PBEsol gives Hf3Ge2 [P4/mbm] (r2SCAN structure) a ballistic conductance per unit area across the (001) plane of 0.555 ×10¹⁵ S/m², a ballistic conductance per unit area across the (100) plane of 0.462 ×10¹⁵ S/m², a ballistic conductance per unit area across the (110) plane of 0.438 ×10¹⁵ S/m², a ballistic conductance per unit area across the (101) plane of 0.551 ×10¹⁵ S/m² and a ballistic conductance per unit area across the (111) plane of 0.538 ×10¹⁵ S/m².

LAK gives Li4Ba3Sb4 [Immm] (r2SCAN structure, axes a < b < c) (remark: without dispersion, so weakly bound layers or chains may lie too far apart; its Fermi surface is small, so slight doping could change this greatly; it has a gap, or nearly one, in some functional, so may be no metal) a ballistic conductance per unit area across the (001) plane of 0.00143 ×10¹⁵ S/m², a ballistic conductance per unit area across the (100) plane of 0.00643 ×10¹⁵ S/m², a ballistic conductance per unit area across the (010) plane of 0.0103 ×10¹⁵ S/m², a ballistic conductance per unit area across the (110) plane of 0.00789 ×10¹⁵ S/m², a ballistic conductance per unit area across the (101) plane of 0.00618 ×10¹⁵ S/m² and a ballistic conductance per unit area across the (011) plane of 0.00933 ×10¹⁵ S/m².

r2SCAN gives CaPd5 [P6/mmm, No. 191] (remark: not checked against measurements) a ballistic conductance per unit area across the (0001) plane of 0.902 ×10¹⁵ S/m², a ballistic conductance per unit area across the (10-10) plane of 0.615 ×10¹⁵ S/m², a ballistic conductance per unit area across the (11-20) plane of 0.631 ×10¹⁵ S/m², a ballistic conductance per unit area across the (10-11) plane of 0.866 ×10¹⁵ S/m² and a direction-averaged specific Sharvin conductance of 0.782 ×10¹⁵ S/m².

r2SCAN gives MAX-phase V2GaC (remark: not checked against measurements) a ballistic conductance per unit area across the (0001) plane of 0.441 ×10¹⁵ S/m², a ballistic conductance per unit area across the (10-10) plane of 0.701 ×10¹⁵ S/m², a ballistic conductance per unit area across the (11-20) plane of 0.698 ×10¹⁵ S/m², a ballistic conductance per unit area across the (10-11) plane of 0.699 ×10¹⁵ S/m² and a direction-averaged specific Sharvin conductance of 0.636 ×10¹⁵ S/m².

RPBE gives MgCu4In [F-43m, No. 216] (remark: not checked against measurements) a ballistic conductance per unit area across the (001) plane of 0.839 ×10¹⁵ S/m², a ballistic conductance per unit area across the (110) plane of 0.881 ×10¹⁵ S/m², a ballistic conductance per unit area across the (111) plane of 0.849 ×10¹⁵ S/m² and a direction-averaged specific Sharvin conductance of 0.863 ×10¹⁵ S/m².

PBEsol predicts that YCoC2 [Amm2] (r2SCAN structure, axes a < b < c) has a ballistic conductance per unit area across the (001) plane of 0.258 ×10¹⁵ S/m², a ballistic conductance per unit area across the (100) plane of 0.349 ×10¹⁵ S/m², a ballistic conductance per unit area across the (010) plane of 0.258 ×10¹⁵ S/m², a ballistic conductance per unit area across the (110) plane of 0.319 ×10¹⁵ S/m², a ballistic conductance per unit area across the (101) plane of 0.335 ×10¹⁵ S/m² and a ballistic conductance per unit area across the (011) plane of 0.290 ×10¹⁵ S/m².

r²SCAN + SOC gives KCu4Sb2 [R-3m] (r2SCAN structure) a ballistic conductance per unit area across the (0001) plane of 0.0236 ×10¹⁵ S/m², a ballistic conductance per unit area across the (10-10) plane of 0.425 ×10¹⁵ S/m², a ballistic conductance per unit area across the (11-20) plane of 0.403 ×10¹⁵ S/m² and a ballistic conductance per unit area across the (10-11) plane of 0.421 ×10¹⁵ S/m².

PBEsol predicts that ZrReSi [P-62m, No. 189] (r2SCAN-optimized geometry) has a ballistic conductance per unit area across the (0001) plane of 0.283 ×10¹⁵ S/m², a ballistic conductance per unit area across the (10-10) plane of 0.132 ×10¹⁵ S/m², a ballistic conductance per unit area across the (11-20) plane of 0.138 ×10¹⁵ S/m² and a ballistic conductance per unit area across the (10-11) plane of 0.266 ×10¹⁵ S/m².

PBEsol predicts that CsCl-type ScAu (r2SCAN-optimized geometry) (remark: the lattice has imaginary phonons at 295 K in one or more functionals) has a ballistic conductance per unit area across the (001) plane of 0.720 ×10¹⁵ S/m², a ballistic conductance per unit area across the (110) plane of 0.818 ×10¹⁵ S/m² and a ballistic conductance per unit area across the (111) plane of 0.872 ×10¹⁵ S/m².

PBEsol predicts that Ni2Si [Pnma] (r2SCAN structure, axes b < a < c) has a ballistic conductance per unit area across the (111) plane of 0.670 ×10¹⁵ S/m².

HSE06 predicts that K6ZnBi5 [Pmmn, No. 59] (geometry optimized at the r²SCAN level, axis convention a < c < b) (remark: without dispersion, so weakly bound layers or chains may lie too far apart; its Fermi surface is small, so slight doping could change this greatly) has a ballistic conductance per unit area across the (111) plane of 0.0766 ×10¹⁵ S/m².

PBEsol predicts that BaPtCd2 [Cmcm, No. 63] (geometry optimized at the r²SCAN level, axis convention a < c < b) has a ballistic conductance per unit area across the (001) plane of 0.403 ×10¹⁵ S/m², a ballistic conductance per unit area across the (100) plane of 0.433 ×10¹⁵ S/m², a ballistic conductance per unit area across the (010) plane of 0.263 ×10¹⁵ S/m², a ballistic conductance per unit area across the (110) plane of 0.420 ×10¹⁵ S/m², a ballistic conductance per unit area across the (101) plane of 0.434 ×10¹⁵ S/m² and a ballistic conductance per unit area across the (011) plane of 0.377 ×10¹⁵ S/m².

r²SCAN + SOC gives KNi2In9 [P6/mmm, No. 191] (r2SCAN-optimized geometry) a ballistic conductance per unit area across the (0001) plane of 0.377 ×10¹⁵ S/m², a ballistic conductance per unit area across the (10-10) plane of 0.281 ×10¹⁵ S/m², a ballistic conductance per unit area across the (11-20) plane of 0.279 ×10¹⁵ S/m² and a ballistic conductance per unit area across the (10-11) plane of 0.366 ×10¹⁵ S/m².

r²SCAN + SOC gives skutterudite RhP3 (r2SCAN-optimized geometry) (remark: its Fermi surface is small, so slight doping could change this greatly) a ballistic conductance per unit area across the (001) plane of 0.0279 ×10¹⁵ S/m², a ballistic conductance per unit area across the (110) plane of 0.0275 ×10¹⁵ S/m² and a ballistic conductance per unit area across the (111) plane of 0.0278 ×10¹⁵ S/m².

r²SCAN + SOC gives CrB-type SrSi (structure optimized with r2SCAN, axes chosen so that b > a > c) a ballistic conductance per unit area across the (001) plane of 0.224 ×10¹⁵ S/m², a ballistic conductance per unit area across the (100) plane of 0.150 ×10¹⁵ S/m², a ballistic conductance per unit area across the (010) plane of 0.0979 ×10¹⁵ S/m², a ballistic conductance per unit area across the (110) plane of 0.148 ×10¹⁵ S/m², a ballistic conductance per unit area across the (101) plane of 0.201 ×10¹⁵ S/m² and a ballistic conductance per unit area across the (011) plane of 0.215 ×10¹⁵ S/m².

HSE06 gives CoSn-type NiIn (remark: not checked against measurements; this method has a lower state, which isn't used) a ballistic conductance per unit area across the (0001) plane of 0.913 ×10¹⁵ S/m², a ballistic conductance per unit area across the (10-10) plane of 0.332 ×10¹⁵ S/m², a ballistic conductance per unit area across the (11-20) plane of 0.330 ×10¹⁵ S/m², a ballistic conductance per unit area across the (10-11) plane of 0.699 ×10¹⁵ S/m² and a direction-averaged specific Sharvin conductance of 0.557 ×10¹⁵ S/m².

RPBE predicts that Cr3Si-type Mo3Si (remark: not checked against measurements) has a ballistic conductance per unit area across the (001) plane of 0.785 ×10¹⁵ S/m², a ballistic conductance per unit area across the (110) plane of 0.751 ×10¹⁵ S/m², a ballistic conductance per unit area across the (111) plane of 0.750 ×10¹⁵ S/m² and a direction-averaged specific Sharvin conductance of 0.764 ×10¹⁵ S/m².

r²SCAN + SOC predicts that NbPd2 [Immm] (r2SCAN structure, axes a < b < c) has a ballistic conductance per unit area across the (001) plane of 0.585 ×10¹⁵ S/m², a ballistic conductance per unit area across the (100) plane of 1.06 ×10¹⁵ S/m², a ballistic conductance per unit area across the (010) plane of 0.920 ×10¹⁵ S/m², a ballistic conductance per unit area across the (110) plane of 1.03 ×10¹⁵ S/m², a ballistic conductance per unit area across the (101) plane of 1.04 ×10¹⁵ S/m² and a ballistic conductance per unit area across the (011) plane of 0.871 ×10¹⁵ S/m².

r2SCAN gives Ta2Be17 [R-3m] (r2SCAN structure) a ballistic conductance per unit area across the (0001) plane of 0.508 ×10¹⁵ S/m², a ballistic conductance per unit area across the (10-10) plane of 0.472 ×10¹⁵ S/m², a ballistic conductance per unit area across the (11-20) plane of 0.468 ×10¹⁵ S/m² and a ballistic conductance per unit area across the (10-11) plane of 0.485 ×10¹⁵ S/m².

r²SCAN + SOC gives fcc Rh (remark: not checked against measurements) a ballistic conductance per unit area across the (001) plane of 2.31 ×10¹⁵ S/m², a ballistic conductance per unit area across the (110) plane of 2.26 ×10¹⁵ S/m², a ballistic conductance per unit area across the (111) plane of 2.15 ×10¹⁵ S/m² and a direction-averaged specific Sharvin conductance of 2.26 ×10¹⁵ S/m².

HSE06 predicts that beta-MoB (remark: not checked against measurements) has a ballistic conductance per unit area across the (001) plane of 1.24 ×10¹⁵ S/m², a ballistic conductance per unit area across the (100) plane of 0.855 ×10¹⁵ S/m², a ballistic conductance per unit area across the (010) plane of 0.925 ×10¹⁵ S/m², a ballistic conductance per unit area across the (110) plane of 0.875 ×10¹⁵ S/m², a ballistic conductance per unit area across the (101) plane of 1.03 ×10¹⁵ S/m² and a ballistic conductance per unit area across the (011) plane of 1.20 ×10¹⁵ S/m².

r2SCAN predicts that CaCu5-type LaCu5 (remark: not checked against measurements) has a ballistic conductance per unit area across the (0001) plane of 0.914 ×10¹⁵ S/m², a ballistic conductance per unit area across the (10-10) plane of 0.587 ×10¹⁵ S/m², a ballistic conductance per unit area across the (11-20) plane of 0.600 ×10¹⁵ S/m², a ballistic conductance per unit area across the (10-11) plane of 0.842 ×10¹⁵ S/m² and a direction-averaged specific Sharvin conductance of 0.744 ×10¹⁵ S/m².

LAK predicts that Zr3Cu2Zn [Fd-3m, No. 227] (r2SCAN-optimized geometry) has a ballistic conductance per unit area across the (001) plane of 0.411 ×10¹⁵ S/m², a ballistic conductance per unit area across the (110) plane of 0.408 ×10¹⁵ S/m² and a ballistic conductance per unit area across the (111) plane of 0.413 ×10¹⁵ S/m².

r2SCAN gives NiGe2 [Cmce, No. 64] (r²SCAN geometry, cell setting with c < b < a) a ballistic conductance per unit area across the (001) plane of 0.637 ×10¹⁵ S/m², a ballistic conductance per unit area across the (100) plane of 0.395 ×10¹⁵ S/m², a ballistic conductance per unit area across the (010) plane of 0.638 ×10¹⁵ S/m², a ballistic conductance per unit area across the (110) plane of 0.618 ×10¹⁵ S/m², a ballistic conductance per unit area across the (101) plane of 0.623 ×10¹⁵ S/m² and a ballistic conductance per unit area across the (011) plane of 0.673 ×10¹⁵ S/m².